Simulation summary

Crystal	Symmetry	Theory	Remark	Formation energy [eV/atom]
TaMoS₃Te	P3m1	r2SCAN+D3(BJ)	-	-0.87
Rb2TiCl2Br4	C2/m	LAK	doubtful: it includes the strain energy of another functional's geometry	-1.96
Sr2Mg2HfScAu4	C222	DFT (PBEsol)	-	-0.52
CsCaN₃O₆	R3	hybrid DFT (HSE06)	-	-1.01
MoCdInF₆	P312	DFT (r2SCAN)	-	-2.33
Y2IrIn	P4/mmm	DFT (PBEsol)	-	-0.67
Ti₃W₂Zn	Cmmm	WC	doubtful: it includes the strain energy of another functional's geometry	-0.07
LiAg₂Sc₃O₆	C2/m	AM05	doubtful: it includes the strain energy of another functional's geometry	-2.58
PbAt₂	P6₃mc	DFT (LDA)	-	-0.68
Pd₂Cd₅Au	Cmmm	PET-MAD-S 1.6 (machine-learned potential)	-	-0.28
CuZn2Si	Pmm2	DFT (r2SCAN)	-	0.19
TiSnS3Se	Cm	DFT (r2SCAN)	doubtful: it includes the strain energy of another functional's geometry	-0.91